[DD-r2SCAN] alpha-quartz SiO2 in P3_221, hydrogen-phosphorus pair (H_i–P_Si), net spin 1 μB at charge -1 and 0 μB at charge -2, in a metastable form at charge -2 (remark: one charge is never the lowest (negative U); a lower electronic state was found; the pair isn't bound at some charges; one vibration describes it poorly; such values missed their lab check): Huang–Rhys factor for lattice relaxation after the charge-state change -2 → -1, evaluated in charge state -1 = 67, effective phonon energy ħΩ in charge state -1, along the -1/-2 configuration coordinate = 39 meV, Huang–Rhys factor for lattice relaxation after the charge-state change -1 → -2, evaluated in charge state -2 = 100, effective phonon energy ħΩ in charge state -2, along the -1/-2 configuration coordinate = 21 meV, free-to-bound emission linewidth at 0 K (hole capture in charge state -2) = 0.61 eV
[PBE0-D3(BJ) on r2SCAN+rVV10 geometries] amorphous HfO2, reaction Hf-O + H2S → Hf-SH + H-O of one molecule with one Hf-O bond, at one 2.48 Å bond picked as typical, with the attacked Hf bonded to 7 O, and the leaving O to 3 Hf at angles of 96° and 138° to the bond (remark: a learned potential made the glass; the molecule falls apart with no barrier; the attacked bond doesn't fully break): calculated supercell band gap at Γ in the product state = 6.15 eV